Simulation summary

C4Cl6Ge2O4Ru (P21/c), at 3 GPa by r2SCAN+D3(BJ) (remark: doubtful) => m_e* 7.26 m₀